Simulation summary

CrBi₂S₂Te₂, two-dimensional (2D) nanosheet, biaxial strain ε∥ = +1.5%
functional: DFT-PBE
average distance from each atom to its closest neighbor: 2.819 Å
thickness d from the bottommost to the topmost atom: 9.974 Å
smallest first-neighbour distance of bismuth: 2.747 Å
distance from bismuth to the furthest atom in its first coordination sphere: 3.081 Å

GeSb₂Te₄, two-dimensional (2D) nanosheet, +2% uniaxial strain along the shortest lattice vector, other dimensions fixed
functional: DFT-PBE
average distance from each atom to its closest neighbor: 3.008 Å
thickness d from the bottommost to the topmost atom: 10.78 Å
smallest first-neighbour distance of germanium: 3.012 Å
distance from germanium to the furthest atom in its first coordination sphere: 3.027 Å

RbSb₂ in #227, using the KSb₂ cell parameters
functional: DFT-PBEsol
average distance from each atom to its closest neighbor: 3.404 Å
avg. NN distance at the Rb site (16 neighbors): 3.816 Å

BaZrTe6 in Amm2, +3% biaxial strain in the (001) plane, other dimensions held
functional: PBE+D3(BJ)
average distance from each atom to its closest neighbor: 3.139 Å
smallest first-neighbour distance of zirconium: 2.934 Å
distance from zirconium to the furthest atom in its first coordination sphere: 3.274 Å

TaAsCl, two-dimensional (2D) nanosheet, uniaxial Δa/a0 = +0.8%, with a the shortest lattice vector
functional: DFT-PBEsol
remark: doubtful: the cells may differ in a second way, such as a distortion that only some of them made, so their differences needn't come from the stated change
average distance from each atom to its closest neighbor: 2.565 Å
thickness d from the bottommost to the topmost atom: 3.805 Å
smallest first-neighbour distance of arsenic: 2.708 Å
distance from arsenic to the furthest atom in its first coordination sphere: 2.711 Å
in-plane lateral strain: -1.803 %

ordered Ta₂.₅Nb₂.₅Si₃ in #82, ε_biax = +2.4% in the (001) plane, all other strains zero
functional: DFT-PBE
average distance from each atom to its closest neighbor: 2.615 Å
smallest first-neighbour distance of niobium: 2.625 Å
distance from niobium to the furthest atom in its first coordination sphere: 3.308 Å

ordered Hf₀.₈Zr₀.₂Se₂, two-dimensional (2D) nanosheet
functional: DFT-PBEsol
average distance from each atom to its closest neighbor: 2.655 Å
thickness d from the bottommost to the topmost atom: 3.157 Å
unit-cell parameter a: 3.715 Å
lattice parameter b: 32.15 Å
avg. NN distance at the Zr site (6 neighbors): 2.675 Å

delafossite PdCoO2 in R-3m, +2.4% uniaxial strain along [11-20], other dimensions held
functional: DFT-PBE
average distance from each atom to its closest neighbor: 1.941 Å
smallest first-neighbour distance of palladium: 2.019 Å
distance from palladium to the furthest atom in its first coordination sphere: 2.019 Å

PbO, two-dimensional (2D) nanosheet
functional: DFT-PBE
average distance from each atom to its closest neighbor: 2.352 Å
thickness d from the bottommost to the topmost atom: 2.396 Å
unit-cell parameter a: 4.048 Å
avg. NN distance at the Pb site (4 neighbors): 2.352 Å

Si2CGe in P3m1, +2.25% uniaxial strain along [1-100], other dimensions held
functional: DFT-PBEsol
average distance from each atom to its closest neighbor: 2.058 Å
smallest first-neighbour distance of silicon: 1.899 Å
distance from silicon to the furthest atom in its first coordination sphere: 2.355 Å

ReSTe, two-dimensional (2D) nanosheet
functional: DFT-PBEsol
average distance from each atom to its closest neighbor: 2.497 Å
thickness d from the bottommost to the topmost atom: 3.550 Å
unit-cell parameter a: 3.196 Å
avg. NN distance at the Re site (6 neighbors): 2.571 Å

ordered Sn₀.₅Ge₀.₅O₂ in #12, using the SnSiO₄ cell parameters
functional: DFT-PBEsol
average distance from each atom to its closest neighbor: 1.775 Å
avg. NN distance at the Ge site (4 neighbors): 1.736 Å

α-NbPd₃, ε_biax = +1.6% in the (100) plane, all other strains zero
functional: DFT-r2SCAN
average distance from each atom to its closest neighbor: 2.783 Å
smallest first-neighbour distance of niobium: 2.783 Å
distance from niobium to the furthest atom in its first coordination sphere: 2.849 Å

ordered Pt₂Ge₀.₅Si₀.₅ in #187, using the Ni₄GeSi cell parameters
functional: DFT-PBEsol
average distance from each atom to its closest neighbor: 2.331 Å
mean distance between the Pt site and its first-shell neighbors: 2.529 Å

Ba2SrHf3O9 in P4mm, on the lattice of Ba2SrTi3O9
functional: DFT-PBE
average distance from each atom to its closest neighbor: 2.163 Å
mean distance between the Hf site and its first-shell neighbors: 2.002 Å

ordered InAs₀.₆Sb₀.₄ in #5, using the Ga₅As₃Sb₂ cell parameters
functional: DFT-PBE
average distance from each atom to its closest neighbor: 2.539 Å
avg. NN distance at the In site (4 neighbors): 2.574 Å

rhombohedral AgBiSe2 in R-3m, +2.4% biaxial strain in the (11-20) plane, other dimensions held
functional: DFT-PBE
average distance from each atom to its closest neighbor: 2.948 Å
smallest first-neighbour distance of bismuth: 3.013 Å
distance from bismuth to the furthest atom in its first coordination sphere: 3.022 Å

Sr2ZrSnO6 in I4/m, +1.5% biaxial strain in the (100) plane, other dimensions held
functional: DFT-PBEsol
average distance from each atom to its closest neighbor: 2.192 Å
smallest first-neighbour distance of zirconium: 2.088 Å
distance from zirconium to the furthest atom in its first coordination sphere: 2.099 Å

RhAuPb₄ in #97, ε_biax = +2% in the (001) plane, all other strains zero
functional: DFT-PBE
average distance from each atom to its closest neighbor: 3.038 Å
smallest first-neighbour distance of lead: 3.092 Å
distance from lead to the furthest atom in its first coordination sphere: 3.851 Å

Hf2SnSiO8 in I-4m2, +3% biaxial strain in the (001) plane, other dimensions held
functional: DFT-PBE
average distance from each atom to its closest neighbor: 1.879 Å
smallest first-neighbour distance of silicon: 1.674 Å
distance from silicon to the furthest atom in its first coordination sphere: 1.674 Å

ordered TiSe₁.₅S₀.₅, two-dimensional (2D) nanosheet, biaxial strain ε∥ = +1.5%
functional: DFT-PBE
average distance from each atom to its closest neighbor: 2.511 Å
thickness d from the bottommost to the topmost atom: 3.245 Å
smallest first-neighbour distance of titanium: 2.430 Å
distance from titanium to the furthest atom in its first coordination sphere: 2.653 Å

ordered CoNiGe₀.₅Si₁.₅ in #6, using the Ir₂Ni₂GeSi₃ cell parameters
functional: DFT-PBEsol
average distance from each atom to its closest neighbor: 2.346 Å
avg. NN distance at the Co site (10 neighbors): 2.569 Å

RuNi₃Si₈ in #65, ε_biax = +1% in the (001) plane, all other strains zero
functional: DFT-PBEsol
average distance from each atom to its closest neighbor: 2.360 Å
smallest first-neighbour distance of ruthenium: 2.399 Å
distance from ruthenium to the furthest atom in its first coordination sphere: 2.414 Å

Zn₃SO₂ in #36, ε_biax = +1.5% in the (001) plane, all other strains zero
functional: DFT-PBE
average distance from each atom to its closest neighbor: 2.092 Å
smallest first-neighbour distance of zinc: 2.037 Å
distance from zinc to the furthest atom in its first coordination sphere: 2.046 Å

ordered Al₀.₅In₁.₅NAs in #6, -2.25% strain along [100], no Poisson relaxation
functional: DFT-PBEsol
average distance from each atom to its closest neighbor: 2.171 Å
smallest first-neighbour distance of aluminum: 1.869 Å
distance from aluminum to the furthest atom in its first coordination sphere: 2.009 Å

Ga₃PSb₂ in #119, using the In₃PSb₂ cell parameters
functional: DFT-PBE
average distance from each atom to its closest neighbor: 2.751 Å
avg. NN distance at the Ga site (4 neighbors): 2.778 Å

Co₃Mn in #221, ε_biax = +1% in the (001) plane, all other strains zero
functional: DFT-PBEsol
remark: doubtful
average distance from each atom to its closest neighbor: 2.434 Å
smallest first-neighbour distance of manganese: 2.434 Å
distance from manganese to the furthest atom in its first coordination sphere: 2.446 Å

Cs₂TlGaBr₃F₃ in #160, using the Cs₂TlGaCl₃F₃ cell parameters
functional: DFT-PBE
average distance from each atom to its closest neighbor: 2.636 Å
mean distance between the Br site and its first-shell neighbors: 2.714 Å

NbWS₃Se in #156, ε_biax = -2.4% in the (0001) plane, all other strains zero
functional: PBE+D3(BJ)
average distance from each atom to its closest neighbor: 2.440 Å
smallest first-neighbour distance of sulfur: 2.400 Å
distance from sulfur to the furthest atom in its first coordination sphere: 2.440 Å

Li₂NiW₂O₈ in #2, ε_biax = +2% in the (010) plane, all other strains zero
functional: DFT-PBE
average distance from each atom to its closest neighbor: 1.906 Å
smallest first-neighbour distance of tungsten: 1.796 Å
distance from tungsten to the furthest atom in its first coordination sphere: 2.309 Å

NbS₂, two-dimensional (2D) nanosheet
functional: DFT-PBE
average distance from each atom to its closest neighbor: 2.483 Å
thickness d from the bottommost to the topmost atom: 3.076 Å
unit-cell parameter a: 3.377 Å
avg. NN distance at the S site (3 neighbors): 2.483 Å

ordered In₀.₅Ga₀.₂₅Al₀.₂₅As₀.₇₅P₀.₂₅ in #8, ε_biax = +2.4% in the (001) plane, all other strains zero
functional: DFT-PBEsol
average distance from each atom to its closest neighbor: 2.489 Å
smallest first-neighbour distance of phosphorus: 2.388 Å
distance from phosphorus to the furthest atom in its first coordination sphere: 2.589 Å